Formula  Space group  Theory  Remark  c-axis electron mobility (tetragonal, trigonal or hexagonal) [cm2/V·s]
YAg3Te3  R-3  PBEsol, with HSE06's band energies  not converged  310